1. CsCl-type AlNi: GGA-PBE electronic density of states near the Fermi level (within about 0.2 eV) 0.423 states/eV per atom, mean Fermi speed 7.277 10⁵ m/s